Simulation summary

rev-vdW-DF2 gives an adatom of Ti on free-standing monolayer InSe a favoured charge state q for E_F in the middle of the gap of 0.00 e. r²SCAN predicts that polar orthorhombic (Pca21) Hf0.5Zr0.5O2 with Mg on 3.12% of the cation sites and compensating vacancies on 1.56% of the O sites ((001) film at -1% biaxial strain, one quasi-random Zr16Hf15MgO63 cell, uniform polarization reversal with the polar and spacer layers swapping roles) (remark: the same calculation in r2SCAN+rVV10 missed its lab check; real films switch at far lower fields) has an intrinsic coercive field from the maximum slope of the switching path, forward of 11.8 MV/cm and an intrinsic coercive field for backward switching, from the steepest slope of the energy path of 9.9 MV/cm. r2SCAN ΔSCF on r2SCAN+rVV10 geometries predicts that a surface Mo atom (bonded to 10 Mo, and to N of the adsorbate; 0.1 Å above the adsorbate-free surface's top heavy atom) beside intact adsorbed SiMe3(NMe2) on clean (110) surface of molybdenum (surface concentration Γ = 0.89 nm⁻²) (remark: its lab check passed, but had no case like this; at best metastable, as a reacted form is lower) has a binding energy of the Mo 3d5/2 photoemission line (zero at the Fermi level, calibrated using one measured line) of 227.80 eV, a Mo 3d5/2 binding energy shift relative to the substrate peak of -0.09 eV, an initial-state Mo 3d5/2 chemical shift referenced to the substrate signal of 0.07 eV and a Mo 3d5/2 core-level shift from the substrate line (final-state part only) of -0.16 eV. r²SCAN gives an O atom (of a hydroxyl; neighbours Zn at 2.04 Å (which has 4 O), In at 2.21 Å (6 O), In at 2.27 Å (5 O); H at 0.981 Å; 0.98 Å from the defect) at interstitial H (charge +1; as a hydroxyl; nearest metals Zn at 2.4 Å, Zn at 2.5 Å, In at 2.6 Å, In at 2.7 Å and In at 2.9 Å) in amorphous indium-zinc oxide (2:1 In:Zn) (remark: not checked against measurements; a learned potential made the glass; without the cell's charged background, about 0.2 eV higher per unit of positive charge; with the core hole its sign may differ) an initial-state O 1s core-level shift (CLS) from the mean O binding energy in the defect-free film of 1.51 eV and an O 1s binding energy shift without final-state effects, relative to the same atom in the absence of the defect of 1.86 eV. r2SCAN+rVV10 gives one Ir atom on free-standing pristine monolayer 1H-MoS2 (remark: this method missed its lab check) an E_b at the lowest-energy site, relative to the free atom (positive = bound) of 3.20 eV, a transition-state energy relative to the isolated atom, for passage through the sheet of 0.00 eV, a ΔE at the most stable site vs. bulk Ir of 4.38 eV and a transition-state energy for passing through the sheet, relative to bulk Ir of 7.58 eV. a collision-limit estimate on CCSD(T)//PBE0-D3(BJ) predicts that the gas-phase reaction CuCp(py) → CuCp + pyridine (py: pyridine) (remark: not checked against measurements) has a log10 of the upper-bound first-order rate constant (s⁻¹) in the high-pressure limit at 200 °C of -2.8, a log10 of the upper-bound first-order rate constant (s⁻¹) in the high-pressure limit at 300 °C of 0.7 and a log10 of the upper-bound first-order rate constant (s⁻¹) in the high-pressure limit at 400 °C of 3.1. transition-state theory on rev-vdW-DF2//r2SCAN+rVV10 gives the reaction Hf(NMe2)4 → Hf(NMe2)3* + NMe2* (Hf(NMe2)4 = tetrakis(dimethylamido)hafnium) at a full inhibitor layer of butylphosphonic acid (bound by BuPO3H2 → PC4H10O3* + ½ H2; 5.4 per nm²), less one molecule per cell, on bare tungsten(110) (cell footprint 1.48 nm², gas pressure set to 10 Pa) (remark: not checked against measurements; from a constrained structure, not a true saddle; the final products' energy is unknown; the inhibitors move aside, over an unknown barrier; the reference layer relaxed to a lower form; with estimated vibrations) a lg(r_net / s⁻¹) per site, competing pathways excluded, T = 150 °C of -104.1, a lg(r_net / s⁻¹) per site, competing pathways excluded, T = 250 °C of -85.6 and a lg(r_net / s⁻¹) per site, competing pathways excluded, T = 350 °C of -72.9. r²SCAN predicts that a free-standing 0.67 nm thick (110) film of Rh in Fm-3m (5 atomic layers, with 9.8 H atoms/nm² adsorbed in an ordered layer on the top face) (remark: magnetic here, unlike the bulk, perhaps spuriously; functionals differ widely on its moments) has a Fermi-level DOS normalized per conductor atom of 1.31 states/(eV atom). DD-RSH-CAM gives the Ni interstitial in alpha-germanium selenide a d_NN(Ni–Ge) at q = +2 of 2.42 Å, a d_NN(Ni–Ge) at q = +1 of 2.29 Å and a d_NN(Ni–Ge) at q = 0 of 2.36 Å. r2SCAN+rVV10 gives the etch step (*Si)(*SiH)2SiH + HF(g) + HF(g) → (*Si)(*SiH)2SiF + HF(g) + H2(g) (HF replacing H, with a second HF as the proton's relay) on H-covered Si(110) with one adatom bound to each topmost Si (1.25 nm² surface cell) a barrier ZPE correction (referenced to the adsorbed initial state) of -0.09 eV, a ZPE correction to the transition-state energy relative to the separated reactants of 0.03 eV, a vibrational zero-point term in the energy of co-adsorption of both unreacted molecules of 0.12 eV and a ZPE contribution to the overall reaction energy (reactants and products both separated) of -0.12 eV. r²SCAN predicts that an In atom (neighbours O at 2.05, 2.14, 2.15, 2.15 and 2.31 Å; nearest metal In at 3.20 Å; 2.2 Å from the defect) at an O vacancy (charge +1; the missing O was bonded to 3 In; nearest metals In at 2.0 Å, In at 2.0 Å, In at 2.2 Å, Ga at 3.5 Å and Zn at 3.7 Å) in amorphous In-Ga-Zn oxide (In:Ga:Zn = 3:1:2) (remark: not checked against measurements; a learned potential made the glass; this method's Ga and In couplings were 30 to 70% too small in two measured radicals; the isotropic part lacks core polarization; this form is never the stable one in HSE06) has a ¹¹⁵In hyperfine tensor average (A_xx + A_yy + A_zz)/3 of 382 MHz, a ¹¹⁵In hyperfine coupling tensor principal component (smallest in magnitude) of 366 MHz, a principal value of A(¹¹⁵In) with the second-largest magnitude of 369 MHz and a largest-magnitude eigenvalue of the In-115 hyperfine matrix of 412 MHz. r2SCAN+rVV10 predicts that Pca2₁ ZrO2 with 6.25% Gd on cation sites, compensated by vacancies on 1.56% of O sites ((001) layer under equibiaxial strain of +2%, one Zr30Gd2O63 special quasi-random cell, domain-wall-free switching with interchange of spacer and polar sublayers) (remark: 4f levels left out) has a cell volume per cation at the saddle point of 35.52 Å³ and a calculated E_gap (at the transition state) of 4.10 eV. scalar-relativistic r2SCAN gives the In + Te system (two neutral atoms in free space) (pair energy minus the sum of the isolated-atom energies, lowest state found) (remark: not checked against measurements) an interaction potential at an internuclear distance of 0.8 Å of 725.2 eV, an interaction potential at an internuclear distance of 0.9 Å of 463.5 eV, an interaction potential at an internuclear distance of 1 Å of 293.9 eV, an interaction potential at an internuclear distance of 1.1 Å of 186.7 eV, an interaction potential at an internuclear distance of 1.2 Å of 119.6 eV and an interaction potential at an internuclear distance of 1.3 Å of 77.46 eV. scalar-relativistic PBE0 predicts that the Rh + Sb system (two neutral atoms in free space) (pair energy minus the sum of the isolated-atom energies, lowest state found) (remark: not checked against measurements) has an interaction potential at an internuclear distance of 1.4 Å of 43.79 eV, an interaction potential at an internuclear distance of 1.5 Å of 27.00 eV, an interaction potential at an internuclear distance of 1.6 Å of 15.89 eV, an interaction potential at an internuclear distance of 1.8 Å of 4.224 eV, an interaction potential at an internuclear distance of 2 Å of -0.241 eV and an interaction potential at an internuclear distance of 2.2 Å of -1.561 eV. r²SCAN predicts that a complex of substitutional N on the O site and the F interstitial in quartz (silica) in No. 154 (charge -1, C1 symmetry, local vibrational mode: the only one, an asymmetric Si-N-Si stretch, in a phonon gap) has a proportion of the vibrational mode's kinetic energy localised on the nitrogen of the defect of 0.55, a mode KE fraction on one Si (1.69 Å from defect N) of 0.14, a squared amplitude of the normalized mass-weighted eigenvector on an O atom close to the defect of 0.08, a mode KE fraction on one Si (1.73 Å from defect F) of 0.06 and a polar angle θ of the displacement relative to c (defect N) of 62 °. r2SCAN+rVV10 gives a short-circuited Cu(111)/wurtzite AlN(0001)/Cu(111) capacitor (8-cation-plane slab, fcc Cu epitaxially strained to the slab, atomically abrupt contacts, no domain walls) (remark: this method missed its lab check; includes any change in the interface's bonding) a switching-induced shift of the electron injection barrier (P away from minus toward the electrode) of 0.39 eV, a ferroelectric modulation of the electron barrier height after scaling to a thick film (polarisation away from minus towards the electrode) of 0.40 eV and an eff. screening length of 0.013 Å. unimolecular rate theory on ωB97M(2)//PBE0-D3(BJ) predicts that gaseous HCHO (10 Pa in 100 Pa of N2) (remark: the same calculation in ωB97M-V missed its lab check on main-group rates) has a log10 of the total first-order rate constant for one-step unimolecular decomposition, in s⁻¹, at 100 °C of -38.5, a log10 of the total first-order rate constant for one-step unimolecular decomposition, in s⁻¹, at 200 °C of -28.1, a log10 of the total first-order rate constant for one-step unimolecular decomposition, in s⁻¹, at 300 °C of -21.3 and a log10 of the total first-order rate constant for one-step unimolecular decomposition, in s⁻¹, at 400 °C of -16.5. a collision-limit estimate on r2SCAN-D4//PBE0-D3(BJ) with Lindemann falloff predicts that the gas-phase reaction SiH3OC(CF3)(CHC(CF3)(O)) → SiH2OC(CF3)(CHC(CF3)(O)) + H (remark: not checked against measurements) has a log10 of the upper limit to the rate constant in s⁻¹ at 300 °C in 100 Pa of N2 of 1.7. ωB97M-V/SMD//B3LYP-D4 predicts that the aqueous cleavage of the Si-O bond of SiH2(SiH3)-OH (a cluster model of silicon) by F⁻ (extra explicit waters: 3, etchant: 1 M, mechanism: associative) (remark: this method missed its lab check; the change with temperature is unreliable; rough, as its top isn't a saddle) has a Gibbs free energy barrier at 80 °C (largest rise from the reactants or any preceding minimum) of 92.4 kJ mol⁻¹ and a log10 of the reaction rate per bond in 1/s from the Eyring equation at 80 °C with 1 M etchant of -0.8. r²SCAN predicts that an O atom (bonded to 1 In, 1 Ga and 1 Zn; to 2 In, 1 Ga and 1 Zn without the defect; 3.95 Å from the defect) at interstitial H (charge +1; as a hydroxyl; nearest metals In at 2.6 Å, In at 2.6 Å, Ga at 2.8 Å, Zn at 3.1 Å and In at 3.1 Å) in low-density a-InGaZnO4 (ρ = 5.53 g/cm³) (remark: not checked against measurements; a learned potential made the glass; includes a lasting rearrangement of the glass; without the cell's charged background, about 0.2 eV higher per unit of positive charge; with the core hole its sign may differ) has an initial-state O 1s core-level shift (CLS) from the mean O binding energy in the defect-free film of -0.19 eV and an O 1s binding energy shift without final-state effects, relative to the same atom in the absence of the defect of -0.15 eV. HSE06 gives the Cu interstitial in cubic MgO (magnesium oxide) in No. 225 (q = +1) (remark: rough, as an atom is too loosely held to be harmonic) an on-site IFC of Cu (isotropic) of 15.8 eV/Å². RPBE on rescaled r2SCAN geometries gives a free-standing 0.75 nm thick (100) film of RuAl in Pm-3m (5 atomic layers, both faces Al-terminated, with 5.6 N atoms/nm² adsorbed in an ordered layer on the top face, 300 K, current along [011]) (remark: not checked against measurements) a ballistic conductance per unit width for a Fermi level shift of -0.2 eV of 8.32 G₀/nm, a ballistic conductance per unit width for a Fermi level shift of -0.1 eV of 7.50 G₀/nm, a ballistic conductance per unit width for a Fermi level shift of +0.1 eV of 6.12 G₀/nm and a ballistic conductance per unit width for a Fermi level shift of +0.2 eV of 5.17 G₀/nm. r2SCAN-D4//ωB97X-D3(BJ) gives the reactant complex (RC) for CH3CH2OH + Si(O)(OSiH3)3 → CH2CH2OH + Si(OH)(OSiH3)3 in the gas phase (doublet; second reactant: a molecular model of a non-bridging oxygen, which is an Si-O radical; surface modeled: silica) (remark: not checked against measurements) an enthalpy relative to the separated reactants at 298 K of -46.7 kJ mol⁻¹. r2SCAN+rVV10 predicts that the reaction H(g) + Cl* → HCl(g) (abstraction by a radical) at a surface Ge atom on Ge(111) surface covered with adsorbed chlorine (1.25 nm² surface cell) has a zero-point vibrational contribution to the activation energy out of the adsorbed precursor state of 0.00 eV, a zero-point energy correction to the transition-state energy relative to the separated reactants of 0.01 eV, a ΔE_ZPE of adsorption, prior to reaction of 0.01 eV and a ΔE_ZPE of the overall reaction, from separated reactants to separated products of 0.15 eV. rev-vdW-DF2//r2SCAN+rVV10 predicts that the reaction [C4H9S]* + Zr(NMe2)4 → NMe2* + [C4H9S]Zr(NMe2)3 (Zr(NMe2)4 = tetrakis(dimethylamido)zirconium) at a full inhibitor layer of butanethiol (bound by BuSH → C4H9S* + ½ H2; 5.6 per nm²), less one molecule per cell, on bare TiN(100) (1.78 nm² cell) (remark: not checked against measurements; a higher saddle may lie on the way; from a constrained structure, not a true saddle; the reference layer relaxed to a lower form) has an E_TS relative to the separated reactants of 2.99 eV. transition-state theory on r2SCAN+rVV10 gives the reaction Si-O + H2O → Si-OH + H-O of one molecule with one Si-O bond in Al2SiO5 (amorphous) (at a typical Si–O–Si linkage of 144°, breaking bond 1.61 Å, target Si bonded to 4 O, leaving O to 2 Si) (remark: not checked against measurements; a learned potential made the glass; other bonds change too; may be several orders of magnitude too high; the search is unsure in glasses with a metal; the highest of 2 saddles; includes the molecule's move from another atom, where it may react more easily; a higher saddle may lie on the way; no tunnelling or back reaction) a log10 of the reaction rate constant k in s⁻¹ at 25 °C, starting from the molecular precursor state beside the bond of -29.8. HSE06 on r2SCAN geometries predicts that an O atom (bonded to 4 In at 2.13 to 2.35 Å) in a-InGaZnO (In:Ga:Zn = 3:1:1) (pristine, quenched model 3) (remark: such values missed their lab check; a learned potential made the glass) has a ¹⁷O quadrupolar coupling constant C_Q of 1.27 MHz. optB88-vdW//rev-vdW-DF2 predicts that the dissociation of HBr* into Br* and H* on Si-terminated C49 TiSi2(021) (lattice parameters a < c < b) (remark: the same calculation in rev-vdW-DF2 missed its lab check) has an energy barrier for the surface reaction from the adsorbed initial state of 0.04 eV and a TS energy vs. gas-phase reactant of -0.26 eV. RPBE gives a regular Al-Sn bond near the interface of amorphous Al2O3 on SnO(001) (0.7 Å into the SnO from interface 1, total charge 0, reaction: Al-Sn + H2O → Al-OH + H-Sn) (remark: one path at one site in one model; an end point may not be fully relaxed; not checked against measurements) an energy of the transition state with respect to the neutral site plus free H2O of 2.86 eV and an E_FS − E(site⁰) − E(H2O, gas) of 1.22 eV. PBE0-D3(BJ)//ωB97X-D3(BJ) predicts that the gas-phase dissociative electron attachment e⁻ + RhCp2 → RhCp⁻ + Cp (remark: not checked against measurements) has a thermochemical threshold at 0 K of 3.09 eV. HSE06 ΔSCF on r2SCAN+rVV10 geometries gives a C atom (bonded to H, 2 C and Hf; one of 5 alike) of intact adsorbed HfCp(NMe2)3 on hydroxylated m-HfO2(-111) slab with 2.3 singly coordinated and 2.3 bridge-bonded OH groups per nm² of surface (surface concentration Γ = 0.76 nm⁻²) (remark: not checked against measurements) a C 1s BE shift from gas-phase CpHf(NMe2)3 (reference atom: C bonded to H, 2 C and Hf) of 0.08 eV. r2SCAN on HSE06 geometries gives the Ni interstitial in 4H-silicon carbide (4H polytype, charge state +1, S = 1/2, approximately Cs symmetry) a total spin-up minus spin-down population of the C atoms of 0.51 electrons, a total spin-up minus spin-down population of the Ni atoms of 0.44 electrons and a total spin-up minus spin-down population of the Si atoms of 0.05 electrons.